Calculated properties

When the reaction Co(CO)3(NO)* → Co(CO)3* + NO* on Co/Si-terminated CoSi(100) precovered with 2.6 N(CH3)2 per nm² (1.17 nm² cell) is calculated with rev-vdW-DF2 (remark: this method missed its lab check on clean surfaces' barriers; the layer rearranges into a higher form than its reference, and a lower one may exist; no saddle, as the path falls straight to the products; the top lies below the separated reactants or products), the peak energy of the proposed reaction pathway with respect to the gaseous reactant is -2.05 eV. When outward diffusion of B at the Al/Ru-terminated RuAl(110) surface (1.3 B atoms/nm², from its most stable site 2.15 to 4.3 Å deep to that up to 2.15 Å deep) is calculated with BEEF-vdW on rescaled rev-vdW-DF2 geometries (remark: not checked against measurements), the overall activation barrier E_a (not ZPE-corrected) is 0.91 eV. We ran a mean-field microkinetic model on RPBE//rev-vdW-DF2 (worse than guessing on published processes) on thermal ALD of Ru on Ru(0001) from Ru(Me-amd)2(CO)2, then O2, then CH3OH (doses: 10 Pa for 2 s then 100 Pa for 10 s then 100 Pa for 10 s, with 5 s purges, Me-amd: N,N'-dimethylacetamidinate) (remark: this model missed its lab check; the precursor already loosens a ligand as it lands; the model has no sink for the precursor's carbon, so any that stays limits growth; no growth of Ru, with solid RuO2 favoured; that may be false, as this functional puts deposition too far uphill) and found that its net GPC (Ru, 300 °C) is -0.015 atoms/nm². When the Si(Al)–N(O) complex in sapphire (alumina) (charge -2, atom: Al with 5 O at 1.77 to 2.13 Å and 1 N at 1.91 Å, 1.9 Å from the defect) is calculated with PBEsol ΔSCF on r²SCAN geometries (remark: such values missed their lab check, which had only other elements), the Al 2p XPS chemical shift relative to the defect-free host is -1.35 eV. We ran HSE06 on Pt(Si) in 4H-silicon carbide (4H polytype, charge -1, spin 3/2, on the hexagonal site of Si, about C3v symmetry, nucleus: Pt with 4 C at 2.07 to 2.09 Å, part of the defect and with the most spin) (remark: transition-metal guests' couplings missed their lab check; the orbital term is left out, and may be large) and found that its axial component (A_∥ − A_iso)/2 of the ¹⁹⁵Pt hyperfine tensor is -6.91 MHz. We ran DD-RSH-CAM on Nb(Pb) in galena (lead sulfide) [Fm-3m] (remark: this charge state isn't settled) and found that its d_NN(Nb–S) at q = +3 is 2.46 angstrom, its Nb displacement from the ideal lattice site, charge state +3 is 0.00 angstrom, its d_NN(Nb–S) at q = +2 is 2.53 angstrom and its Nb displacement from the ideal lattice site, charge state +2 is 0.00 angstrom. When the Zr(Al)–Zr(Al) complex in aluminum nitride (AlN) (lowest-energy structure taken separately for each charge) is calculated with DD-r²SCAN (remark: not checked against measurements), the algebraically smallest eigenvalue of P_ij, the elastic dipole tensor, in the +1 charge state with E_F at the valence-band edge (positive if the crystal expands) is 22.1 eV, the median eigenvalue of P_ij for q = +1 and E_F = E_v (positive = lattice expansion) is 26.7 eV and the largest principal elastic dipole component, q = +1, Fermi level referenced to and set at the VBM (positive sign for lattice dilation) is 27.1 eV. When the bcc V(110) / fcc Ir(111) junction (listed from the bottom up, matched at 15:14 surface cells, strained by up to 1.8%, close-packed rows parallel) is calculated with r²SCAN (remark: this method missed its lab check; an idealized interface), the adhesion work of Ir atop V is 6.27 J/m2. We ran r²SCAN on an O atom (bonded to 1 Ga and 2 Zn at 1.80 to 1.92 Å) in amorphous gallium zinc oxide with an atomic Ga:Zn ratio of 2:1 (quenched structure 6, no defects) (remark: such values missed their lab check; a learned potential made the glass) and found that its ¹⁷O QCC (C_Q) is 5.71 MHz and its asymmetry parameter η of the electric field gradient tensor is 0.63. When one impact of a neutral 50 eV Ar atom on Mo(110), with half a layer of O in threefold hollows (2×1) (incident at 55° from the normal, on a line that passes 1.28 Å from O 1.1 Å above the top and 1.56 Å from Mo at the top, slab at 0 K, depths below the host's highest atom, negative above it) is calculated with r²SCAN molecular dynamics (remark: one trajectory, not a mean), the increase in potential energy at t = 26.8 fs is 5.74 eV, the increase in potential energy at t = 31.5 fs is 7.16 eV, the increase in potential energy at t = 50.7 fs is 11.85 eV, the increase in potential energy at t = 61.7 fs is 16.52 eV, the increase in potential energy at t = 80.2 fs is 12.31 eV and the increase in potential energy at t = 104 fs is 13.91 eV. We ran RPBE at r²SCAN's lattice on the H(i)–Sc(Hf) complex in hafnium oxide (HfO2) [Pca2_1] (C1-symmetric defect with net charge -2) and found that its mean separation of the defect's hydrogen atom from 2 neighbouring hafnium atoms is 1.968 angstrom. We ran HSE06-D3(BJ)//r²SCAN+rVV10 on the etch step (*O)SiF3 + *Si-F → *O-*Si + SiF4(g) (SiF4 leaving, with a neighbour's F; once the site has reacted with 2 HF) on amorphous SiO2 with 4.1 F per nm² (at the Si that starts bonded to F at 1.56, F at 1.57, F at 1.57 and O at 1.60 Å, whose 1.60 Å bond breaks, 1.45 nm² cell) (remark: r2SCAN+rVV10 missed its lab check on barriers; one patch of a glass that a learned potential made; one site of one small amorphous model; the surface is metastable, as it has a lower form) and found that its forward barrier height ΔE‡ is 3.54 eV and its reverse barrier from the adsorbed products is 1.36 eV. When a single Mn adatom on Au(111) is calculated with transition-state theory on PBEsol with r²SCAN+rVV10's prefactor (remark: the same calculation in r2SCAN+rVV10 missed its lab check on barriers; the prefactor is assumed, and may be tenfold off), the adatom-surface atom exchange rate per path at 25 °C is 0.77 s⁻¹, the adatom-surface atom exchange rate per path at 100 °C is 250 s⁻¹, the adatom-surface atom exchange rate per path at 250 °C is 180000 s⁻¹ and the adatom-surface atom exchange rate per path at 400 °C is 7e+06 s⁻¹. We ran DD-RSH-CAM on Er on Bi's site in rhombohedral Bi2Se3 [R-3m] (remark: this method missed its lab check) and found that its only stable charge state is 0.00 e. We ran r²SCAN on an O atom (bonded to 2 In and 1 Ga; 3.03 Å from the defect) at interstitial H (charge -1; as H on metal; nearest metals Ga at 1.6 Å, In at 2.1 Å, Zn at 2.9 Å, Zn at 3.4 Å and Zn at 3.4 Å) in In-Ga-Zn oxide (amorphous, 1:2:1 metal atomic ratio) (remark: not checked against measurements; a learned potential made the glass; usually not the lowest form at this charge; includes a lasting rearrangement of the glass; without the cell's charged background, about 0.2 eV higher per unit of positive charge; with the core hole its sign may differ) and found that its O 1s binding energy shift in the initial-state approximation, relative to the O mean in the pristine film is 0.46 eV and its change in the atom's initial-state O 1s binding energy on introducing the defect is -0.03 eV. We ran HSE06 on r²SCAN geometries on a Zn atom (bonded to 4 O; 2.37 Å from the defect) at interstitial H (charge -1; as a hydroxyl; nearest metals Zn at 2.3 Å, Zn at 2.4 Å, Zn at 2.5 Å, Zn at 2.6 Å and In at 2.8 Å) in In-Ga-Zn oxide (amorphous, 2:1:3 metal atomic ratio) (remark: such values missed their lab check; a learned potential made the glass; metals trap two of the electrons, and in HSE06 such forms are almost never as stable as charge +1; includes a lasting rearrangement of the glass) and found that its ⁶⁷Zn NQCC (C_Q) is 25.4 MHz. When an O vacancy in amorphous In-Ga-Sn-Zn oxide (In:Ga:Sn:Zn = 2:1:1:2) (per-site values, averaged) is calculated with DD-PBE0 (remark: a learned potential made the glass; not checked against measurements), the minimum single-hop barrier for vacancy migration, q = +2 is 0.59 eV. We ran TASK on r²SCAN geometries on Zn2SnO4 (P4122) with Ta on 12.5% of the Sn sites (1.5×10²¹ cm⁻³) (periodic array of neutral dopants, at the undoped r2SCAN lattice, no spin-orbit coupling) (remark: not checked against measurements) and found that its n/N_D is 1. We ran TASK on r²SCAN geometries on SiGe (space group F-43m) doped with 3.7×10²⁰ cm⁻³ S occupying 1.56% of the Ge sublattice (ordered alloy phase, neutral dopant superlattice, r2SCAN cell parameters of the undoped host, -43m symmetry at the dopant, SOC excluded) (remark: not checked against measurements; another form is close in energy, and other methods may prefer it; its carriers are neither clearly free nor bound) and found that its L-valley energy relative to the conduction band minimum in the undoped host is 0.541 eV. When a surface O atom (bonded to 2 Zr, and to O of the adsorbate; 0.1 Å above the adsorbate-free surface's top heavy atom) beside intact adsorbed O3 on clean (-111) face of ZrO2 in the monoclinic phase (0.75 nm⁻² coverage) is calculated with r²SCAN ΔSCF on r²SCAN+rVV10 geometries (remark: its lab check passed, but had no case like this), the initial-state part of BE(O 1s) − BE(substrate O 1s) is 1.82 eV. When gaseous FeCl(CO) (name: carbonylchloroiron) is calculated with binary-encounter-Bethe (BEB) theory on Hartree-Fock orbitals with an ωB97M-V threshold (remark: not checked against measurements), the electron-impact ionization rate constant (Maxwellian EEDF, T_e = 3 eV) is 1.7e-15 m³/s. When the gas-phase ligand exchange MoH(O)2Br + SiH4 → MoH2(O)2 + SiH3Br is calculated with ωB97M-V//ωB97X-D3(BJ) (remark: not checked against measurements), the activation enthalpy at 298 K relative to the separated reactants on the singlet surface is 82.9 kJ mol⁻¹. We ran HSE06 (relaxed in HSE06) on N on O's site in amorphous In-Zn oxide (In:Zn = 5:1) (at an O site originally bonded to In at 2.05 Å, In at 2.09 Å, In at 2.09 Å) (remark: a learned potential made the glass; not checked against measurements, and a related check on crystals missed; one site in one model; may include the glass's own relaxation; includes a lasting rearrangement of the glass) and found that its E_c − ε(+/0) is -0.04 eV, its E_c − ε(0/−) is 0.77 eV, its ε(+/−) − E_v is 1.47 eV, its ε(+/0) − E_v is 1.87 eV and its ε(0/−) − E_v is 1.07 eV. When an O atom (bonded to 4 In; 3.78 Å from the defect) at an O vacancy with one H 2.9 Å away (charge -1; as H on metal; the missing O was bonded to 2 In, 1 Ga and 1 Zn; the metals nearest to the vacant site are In at 1.4 Å, Ga at 1.7 Å, In at 2.5 Å, Zn at 2.5 Å and In at 3.6 Å) in In-Ga-Zn oxide (amorphous, 3:1:1 metal atomic ratio) is calculated with r²SCAN (remark: not checked against measurements; a learned potential made the glass; metals trap two of the electrons, and in HSE06 such forms are almost never as stable as charge +1; without the cell's charged background, about 0.2 eV higher per unit of positive charge; with the core hole its sign may differ), the O 1s binding energy shift in the initial-state approximation, relative to the O mean in the pristine film is 0.14 eV and the change in the atom's initial-state O 1s binding energy on introducing the defect is 0.29 eV.